crystal; case; method; remark; interatomic distance between bonded Zr and O atoms [angstrom]; length of the shortest zirconium–nitrogen bond [angstrom]; longest Zr–N bond length [angstrom]; minimum Zr–O bond distance to the substrate [angstrom]; d_max(Zr–O) to the surface [angstrom]; z coordinate relative to the highest non-hydrogen atom of the slab without adsorbate [angstrom]
amorphous InGaZnO4 with 6.9 OH per nm²; "Zr atom (in C4H13N2OZr; bonded to O and 2 N, and to 2 O of the surface) of the adsorbed product of the step O-Zr(NMe2)3* + H2O → O-Zr(NMe2)2(OH)* + HNMe2 (earlier: Zr(NMe2)4 binds at O-H and loses NMe2 as HNMe2), coverage 0.86 per nm²"; r2SCAN+rVV10; "one small patch, and a learned potential made the glass; the surface is metastable, as it has a lower form; the product may have lower forms"; 2.06; 2.07; 2.30; 1.93; 2.16; 0.1